Computed values

formula & system & functional & remark & isotropic ¹¹⁵In hyperfine coupling [MHz] & principal ¹¹⁵In hyperfine value (smallest in size) [MHz] & principal ¹¹⁵In hyperfine value (middle in size) [MHz] & principal ¹¹⁵In hyperfine value (largest in size) [MHz] \\
\hline
amorphous InGaZnO4 (cooled at 3 K/ps) & In atom (neighbours O at 2.03, 2.11 and 2.18 Å; H at 1.77 Å; nearest metal In at 3.06 Å; 1.77 Å from the defect) at an O vacancy with one H 2.5 Å away (charge 0; as H on metal; the missing O was bonded to 3 In; the metals nearest to the vacant site are In at 2.1 Å, In at 2.1 Å, In at 2.2 Å, Zn at 2.9 Å and Ga at 3.5 Å) & HSE06 on r²SCAN geometries & not checked against measurements; a learned potential made the glass; it may ionize in a larger cell; this method's Ga and In couplings were 30 to 70% too small in two measured radicals; the isotropic part lacks core polarization; this form is never the stable one in HSE06 & 468 & 429 & 432 & 542 \\
amorphous multicomponent oxide with In, Ga and Zn cations in a mole ratio of 1:1:2 & In atom (neighbours O at 2.12, 2.12, 2.31 and 2.32 Å; nearest metal Zn at 3.01 Å; 1.96 Å from the defect) with the most spin in its sphere at an O vacancy holding one H (charge 0; as H on metal; the missing O was bonded to 2 In and 2 Zn; nearest metals In at 2.0 Å, Zn at 2.1 Å, In at 2.2 Å, Zn at 2.2 Å and Zn at 3.5 Å) & HSE06 on r²SCAN geometries & not checked against measurements; a learned potential made the glass; this method's Ga and In couplings were 30 to 70% too small in two measured radicals; the isotropic part lacks core polarization; this form is never the stable one in HSE06 & 6035 & 5936 & 5937 & 6232 \\